Computed values

A 2D sheet of monoclinic BiSbTe$_{3}$ (P2/m) (2 ML) was studied in HSE06, where its computed energy gap equals 0.7 eV.